Simulation summary

SevenNet-l3i5 (machine-learned potential) predicts that Cs2ZnCl3F2 in Amm2 has a formation enthalpy of -1.80 eV/atom.